DFT results

Compound	Space group	Case	Theory	Remark	E_form [eV]
Ba5SbP2	Fmmm, orthorhombic	neutral V(Ba) (4-fold site), 32-atom host supercell, chemical potentials taken from the elemental phases	hybrid DFT (HSE06)	doubtful: it includes the strain energy of another functional's geometry	0.5